crystal & space group & case & method & remark & result & observed \\
\hline
orthorhombic Ta$_2$VNbO$_{10}$ & Amm2 & external pressure of 20 GPa & GLLB-SC & doubtful & m$_h$* (harmonic average over directions) 1.216 m₀ & - \\
monoclinic La$_3$YO$_6$ & Pm & biaxial ε$_∥$ = -1%, (001) plane & SCAN & doubtful & m$_h$* (harmonic average over directions) 1.644 m₀ & - \\
cubic zinc oxide & F$\bar{4}$3m & +3% biaxial strain parallel to (111), zero out-of-plane strain & LDA (VWN) & - & m$_h$* (harmonic average over directions) 0.340 m₀ & unstrained ZnO (P63mc): hole mass = 0.59 m_e (overall value) \\
InGa5P3As3 & Cm & -1.5% biaxial strain in the (001) plane & DFT (PBEsol) & - & m$_h$* (harmonic average over directions) 0.165 m₀; elastic strain energy 4.592 meV atom⁻¹; mean biaxial stress (tension positive) -2.160 GPa & - \\
K2SnCl6 & Fm-3m & - & DFT (LDA) & doubtful & m$_h$* (harmonic average over directions) 1.100 m₀ & - \\
trigonal Hf$_2$Zr$_3$S$_7$Se$_3$ & P3m1 & biaxial ε$_∥$ = +3%, (0001) plane & rev-vdW-DF2 & doubtful & m$_h$* (harmonic average over directions) 0.815 m₀ & - \\
rhombohedral Hf$_4$Pt$_3$NiGe$_4$ & R3m & - & DFT (r2SCAN) & - & m$_h$* (harmonic average over directions) 0.392 m₀ & - \\
HgZn2S3 & P3m1 & - & DFT (PBEsol) & - & m$_h$* (harmonic average over directions) 0.296 m₀ & - \\
tetragonal Cd$_2$HgSSe$_2$ & I$\bar{4}$m2 & - & DFT (r2SCAN) & - & m$_h$* (harmonic average over directions) 0.156 m₀; isotropic shear modulus μ (Hill approximation) 15.16 GPa; modulus of elasticity (Hill average) 41.58 GPa; stiffness matrix element C11 79.97 GPa; stiffness matrix element C12 34.12 GPa & - \\
monoclinic ordered Ge$_{0.25}$Si$_{0.75}$O$_2$ & C2/m & biaxial ε$_∥$ = +1%, (100) plane & DFT (PBE) & - & m$_h$* (harmonic average over directions) 1.277 m₀ & - \\
rhombohedral ordered Cr$_2$S$_{1.5}$Se$_{1.5}$ & R3 & ε_[0001] = -0.8%, uniaxial & DFT (r2SCAN) & - & m$_h$* (harmonic average over directions) 0.688 m₀; maximum local spin moment 2.981 Bohr magnetons; elastic strain energy 0.320 meV atom⁻¹; axial stress under uniaxial loading (tensile positive) -0.681 GPa & - \\
orthorhombic B$_3$Sb$_2$As & Imm2 & biaxial ε$_∥$ = +0.75%, (001) plane & DFT (LDA) & - & m$_h$* (harmonic average over directions) 0.229 m₀; elastic strain energy 1.399 meV atom⁻¹; mean biaxial stress (tension positive) 1.850 GPa & - \\
double perovskite Sr$_2$ZnTeO$_6$ & I4/m & - & DFT (PBEsol) & doubtful & m$_h$* (harmonic average over directions) 1.803 m₀ & - \\
Sc4InN5 & C2/m & - & DFT (PBE) & - & m$_h$* (harmonic average over directions) 0.507 m₀ & - \\
orthorhombic Ga$_2$AlAs$_3$ & Imm2 & ε_[010] = +1.6%, uniaxial & LDA (VWN) & - & m$_h$* (harmonic average over directions) 0.071 m₀ & - \\
monoclinic ordered Ge$_{0.5}$Sn$_{2.5}$N$_4$ & Pm & - & GLLB-SC & doubtful & m$_h$* (harmonic average over directions) 2.447 m₀ & - \\
K3MoBr6 & Fm-3m & - & DFT (PBEsol) & - & m$_h$* (harmonic average over directions) 2.189 m₀; maximum local spin moment 2.888 Bohr magnetons & - \\
tetragonal K$_2$CaH$_2$Br$_2$ & P4/mmm & - & AM05+U & doubtful & m$_h$* (harmonic average over directions) 2.020 m₀ & - \\
monoclinic ordered In$_{0.625}$Al$_{0.375}$N & C2/m & - & DFT (r2SCAN) & - & m$_h$* (harmonic average over directions) 0.695 m₀ & - \\
trigonal LaScAl$_2$O$_6$ & P$\bar{3}$m1 & - & DFT (PBEsol) & - & m$_h$* (harmonic average over directions) 1.681 m₀ & - \\
trigonal Al$_3$AsSb$_2$ & P3m1 & - & DFT (PBE) & - & m$_h$* (harmonic average over directions) 0.185 m₀ & - \\
tetragonal GeWO$_5$ & I4mm & - & DFT (PBEsol) & doubtful & m$_h$* (harmonic average over directions) 1.448 m₀ & - \\
ScInN2 & Cm & -3.6% uniaxial strain along [100] & DFT (PBE) & - & m$_h$* (harmonic average over directions) 0.930 m₀ & - \\
monoclinic ordered In$_{0.5}$Ga$_{0.5}$P & Cm & - & r²SCAN+D4 & - & m$_h$* (harmonic average over directions) 0.229 m₀ & - \\